With rev-vdW-DF2, we obtain for the reaction cyclo[CH2CH2CH2CH2CH2]* → cyclo[CH2CH2CH2CH2CH]* + H* on Ni(111) (remark: not checked against measurements) a reaction energy (each species adsorbed separately) of 0.15 eV.
Calculations on the reaction O-H* + AlMe2(OiPr) → O-AlMe2* + iPrOH (AlMe2(OiPr) = isopropoxodimethylaluminium) at a full inhibitor layer of bis(dimethylamino)dimethylsilane (bound by SiMe2(NMe2)2 + H* → SiC4H12N* + C2H7N; 2.1 per nm²) on a-SiO2 slab with 4.1 surface OH per nm² (1.45 nm² supercell) with rev-vdW-DF2//r²SCAN+rVV10 (remark: not checked against measurements; one patch of a glass that a learned potential made; the slab has a lower form) yield a reaction energy (from the separated reactants to the adsorbed products) of -1.02 eV and a reaction energy (from the separated reactants to the separated products) of -0.20 eV.
Calculations on the reaction O-[C3H9Si]* + Hf(NMe2)4 → O-Hf(NMe2)3* + [C3H9Si]NMe2 (Hf(NMe2)4 = tetrakis(dimethylamido)hafnium) at a full inhibitor layer of (dimethylamino)trimethylsilane (bound by SiMe3(NMe2) + H* → SiC3H9* + C2H7N; 2.0 per nm²), less one molecule per cell, on β-Si3N4(0001) with 6.0 OH and 6.0 NH per nm² (1.50 nm² cell) with HSE06-D3(BJ)//r²SCAN+rVV10 (remark: not checked against measurements; the separated products may be too high; the slab has a lower form) yield a reaction energy (from the separated reactants to the separated products) of -0.69 eV.
Calculations on the reaction MoO2Cl2* → MoOCl2* + O* on Si-terminated hexagonal MoSi2(10-11) with optB88-vdW//rev-vdW-DF2 (remark: this method puts whole depositions too far uphill) yield a reaction energy (each species adsorbed separately) of -0.51 eV.
With rev-vdW-DF2//r²SCAN+rVV10, we obtain for the reaction Ta(NtBu)(NMe2)3 → Ta(NtBu)(NMe2)2* + NMe2* (Ta(NtBu)(NMe2)3 = (tert-butylimido)tris(dimethylamido)tantalum) at a full inhibitor layer of (dimethylamino)trimethylsilane (bound by SiMe3(NMe2) → SiC5H14N* + ½ H2; 1.9 per nm²) on bare Ru(0001) surface (1.57 nm² supercell) (remark: not checked against measurements; the inhibitors move aside, over an unknown barrier) a reaction energy (from the separated reactants to the adsorbed products) of 1.52 eV.
Calculations on the reaction MoF6 → MoF5* + F* on amorphous Al2O3 bearing 7.2 fluorine atoms per square nanometer (1.11 nm² supercell) with optB88-vdW//r²SCAN+rVV10 (remark: not checked against measurements; one patch of a glass that a learned potential made; the slab has a lower form) yield a reaction energy (from the separated reactants to the adsorbed products) of -1.99 eV.
Calculations on the reaction Ta(NMe2)5 → Ta(NMe2)4* + NMe2* (Ta(NMe2)5 = pentakis(dimethylamido)tantalum) at a full inhibitor layer of acetylacetone (enol) (bound by Hacac → C5H7O2* + ½ H2; 2.7 per nm²), less one molecule per cell, on bare Cu(111) surface (1.48 nm² supercell) with rev-vdW-DF2//r²SCAN+rVV10 (remark: not checked against measurements; the inhibitors move aside, over an unknown barrier) yield a reaction energy (from the separated reactants to the adsorbed products) of 0.94 eV.
With rev-vdW-DF2, we obtain for the elementary step Ir(CH2CHCH2)* + * → Ir* + CH2CHCH2* on Ir(211) (remark: this method puts whole depositions too far uphill) a reaction energy (each species adsorbed separately) of -0.21 eV.
With rev-vdW-DF2//r²SCAN+rVV10, we obtain for the etch step *MoF3 + *F → MoF4(g) (the Mo is an adatom, and takes F from the terrace) on Mo(110) with 3.6 F/nm² on the terrace (1.12 nm² surface cell) (remark: not checked against measurements; a structure isn't fully relaxed) a reaction energy (to the adsorbed products, before desorption) of 0.14 eV and a reaction energy (to the adsorbed product in its lowest form found) of -0.35 eV.
With RPBE//rev-vdW-DF2, we obtain for H loss from CH3CHCHC* to give CH2CHCHC* and H* on Si-terminated C49-TiSi2(021) (a axis shortest, b axis longest) (remark: not checked against measurements) a reaction energy (each species adsorbed separately) of 0.24 eV.
With r²SCAN+rVV10//rev-vdW-DF2, we obtain for scission of CH3O* into HCHO* and H* on the (011) face of IrSi terminated by Si (axes b < a < c) (remark: not checked against measurements) a reaction energy (each species adsorbed separately) of 0.19 eV.
Calculations on the reaction O-H* + Hf(NMe2)4 → O-Hf(NMe2)3* + HNMe2 (Hf(NMe2)4 = tetrakis(dimethylamido)hafnium) at a full inhibitor layer of hexamethyldisilazane (bound by SiMe3(NHSiMe3) + H* → SiC3H9* + SiC3H11N; 2.5 per nm²), less one molecule per cell, on a-HfO2 slab with 6.7 surface OH per nm² (1.19 nm² supercell) with HSE06-D3(BJ)//r²SCAN+rVV10 (remark: not checked against measurements; one patch of a glass that a learned potential made; the separated products may be too high) yield a reaction energy (from the separated reactants to the separated products) of -1.64 eV.
Calculations on the reaction CHNH2* → CNH2* + H* on Si-terminated MnP-type RhSi(011) (axes b < a < c) with optB88-vdW//rev-vdW-DF2 (remark: not checked against measurements) yield a reaction energy (each species adsorbed separately) of 0.53 eV.
Calculations on the reaction Si-O + HF → Si-F + H-O of one molecule with one Si-O bond in P-doped amorphous SiO2 (PSG) with eight Si atoms for every P atom (simulation cell Si32P4O74) (mean value for 3 representative bonds) with rev-vdW-DF2 on r²SCAN+rVV10 geometries (remark: the same calculation in r2SCAN+rVV10 missed its lab check on reaction energies; the glass is a bond-switching model) yield a reaction energy (from the free gas and the empty glass, negative if favourable) of 0.04 eV.
Calculations on the reaction HfCpCl3 → C5H4Cl3Hf* + H* (by C-H scission, with the H going to the surface's N; HfCpCl3 = trichloro(cyclopentadienyl)hafnium) on pristine TiN(100) (1.16 nm² supercell) with RPBE//r²SCAN+rVV10 (remark: not checked against measurements) yield a reaction energy (from the separated reactants to the adsorbed products) of 0.96 eV.
With optB88-vdW//rev-vdW-DF2, we obtain for the reaction Rh(cyclo[CH2CH2CHCHCH2CHCHCH])(acac)* → Rh(acac)* + cyclo[CH2CH2CHCHCH2CHCHCH]* on Rh(111) (acac: acetylacetonate) (remark: this method puts whole depositions too far uphill) a reaction energy (each species adsorbed separately) of 0.41 eV.
Calculations on the etch step *Ti + *OH + HF(g) + HF(g) → *Ti-F + HF(g) + H2O(g) (HF turning OH into H2O, with a second HF as the proton's relay) on hydroxylated TiO2(001) (anatase), 4.7 terminal OH nm⁻² (1.28 nm² surface cell) with HSE06-D3(BJ)//r²SCAN+rVV10 (remark: not checked against measurements; other bonds change too) yield a reaction energy (from the separated reactants to the separated products) of -0.37 eV, a reaction energy (from the separated reactants to the adsorbed products, before desorption) of -1.03 eV and a desorption energy of both gaseous products of 0.66 eV.
Calculations on SiH2F(a) → SiHF(a) + H(a) on NiSi(111)-Ni/Si with optB88-vdW//rev-vdW-DF2 (remark: not checked against measurements) yield a reaction energy (each species adsorbed separately) of -0.48 eV.
With RPBE//r²SCAN+rVV10, we obtain for the reaction RuO4 → RuO3* + O* (dissociative adsorption) on bare Pt(111) surface (1.07 nm² surface cell) (remark: not checked against measurements; its electronic state is in doubt) a reaction energy (from the separated reactants to the product) of -0.08 eV and a reaction energy (from the separated reactants to the product, at the best site found) of -0.41 eV.
Calculations on the reaction Al(CH3)(Cp)* → Al(CH3)* + (Cp)* on Al-terminated θ-CuAl2(001) with RPBE//rev-vdW-DF2 (remark: this method puts whole depositions too far uphill; a bond is so stretched that an adsorbate may be little more than its pieces) yield a reaction energy (each species adsorbed separately) of -0.34 eV.
Calculations on the reaction cyclo[CH(SiH3)CHCHCHCH]* → (Cp)* + SiH3* on Si-terminated PtSi(011) (axes b < a < c) with rev-vdW-DF2 (remark: not checked against measurements) yield a reaction energy (each species adsorbed separately) of -0.09 eV.
With RPBE//rev-vdW-DF2, we obtain for the TiSi(210) surface reaction SiH2* → SiH* + H* (Si-terminated slab, cell edges b < c < a) (remark: not checked against measurements) a reaction energy (each species adsorbed separately) of 0.34 eV.
Calculations on the C–H activation step 1,3-CHD(ad) → c-CH2CHCHCHCHCH(ad) + H(ad) on tungsten (110) (chd: 1,3-cyclohexadiene) with optB88-vdW//rev-vdW-DF2 (remark: not checked against measurements) yield a reaction energy (each species adsorbed separately) of -0.53 eV.
With RPBE//rev-vdW-DF2, we obtain for the reaction CH4* → CH3* + H* on Al/Co-terminated CoAl(110) (remark: not checked against measurements) a reaction energy (each species adsorbed separately) of 0.03 eV.